Simulation summary

Formula & Symmetry & System & Functional & Remark & E_surf [J m-2] \\
\hline
RuH & Fm-3m & (001) surface, 11.9 Å film & r2SCAN meta-GGA & - & 1.80 \\
Ir8 Mo1(100) surface & I4/mmm & 8.1 Å film & DFT (PBEsol) & - & 3.41 \\
Co1 Ge4 Pt2(010) surface & C2/m & 8.3 Å film & DFT (PBEsol) & - & 1.41 \\
Al1 Hf1 Pt1(10-10) surface & P-62m & 12.3 Å film & HSE06 hybrid DFT & doubtful: it includes the strain energy of another functional's geometry & 2.29 \\
Al4 Ir1 Ni2 Rh1(11-20) surface & R-3m & 10.4 Å film & MACE-MPA-0 (machine-learned potential) & - & 1.50 \\
Os1 Si3 Th1(100) surface & I4mm & 12.6 Å film & r2SCAN meta-GGA & - & 1.60 \\
Ga1 In3 Te4(11-20) surface & R-3m & 10.7 Å film & HISS & doubtful: it includes the strain energy of another functional's geometry & 0.21 \\
In3 Ru1 Y2(10-10) surface & P6_3/mmc & 5.0 Å film & r2SCAN+SOC & doubtful: it includes the strain energy of another functional's geometry & 1.06 \\